Calculated properties

the gas-phase dissociative electron attachment e⁻ + SiF3(NCO) → SiF2(NCO)⁻ + F
functional: PBE0-D3(BJ)//ωB97X-D3(BJ)
remark: not checked against measurements
thermochemical reaction threshold ΔE(0 K): 4.28 eV

the gas-phase dissociative electron attachment e⁻ + CaS → Ca + S⁻
functional: CCSD(T)//ωB97X-D3(BJ)
remark: not checked against measurements
thermochemical reaction threshold ΔE(0 K): 1.15 eV

gas-phase dissociative ionization e⁻ + TeCl(NMe2) → TeCl + NMe2⁺ + 2 e⁻
functional: CCSD(T)//ωB97X-D3(BJ)
remark: not checked against measurements; a ground state's spin is unsure; the ion is taken intact, though it has a lower isomer
thermochemical reaction threshold ΔE(0 K): 10.97 eV

electron-impact fragmentation of SiF₂I gas into the cation SiFI⁺ and the atomic anion F⁻
functional: CCSD(T)//ωB97X-D3(BJ)
remark: not checked against measurements
thermochemical reaction threshold ΔE(0 K): 10.75 eV

gas-phase NiCl⁺ production via e⁻ + NiCl(OH) → NiCl⁺ + OH + 2e⁻
functional: r2SCAN-D4//ωB97X-D3(BJ)
remark: not checked against measurements
thermochemical reaction threshold ΔE(0 K): 12.91 eV

the gas-phase dissociative electron attachment e⁻ + RhF3 → RhF2 + F⁻
functional: CCSD(T)//ωB97X-D3(BJ)
remark: not checked against measurements
thermochemical reaction threshold ΔE(0 K): -0.83 eV

gas-phase dissociative ionization e⁻ + InMe2(CH2SiMe3) → InMe(CH2SiMe3) + CH3⁺ + 2 e⁻
functional: B2GP-PLYP-D3(BJ)//ωB97X-D3(BJ)
remark: not checked against measurements
thermochemical reaction threshold ΔE(0 K): 12.40 eV

the gas-phase dissociative ionization e⁻ + TaF2Cl3 → TaF2Cl2⁺ + Cl + 2 e⁻
functional: CCSD(T)//ωB97X-D3(BJ)
remark: not checked against measurements
thermochemical reaction threshold ΔE(0 K): 11.37 eV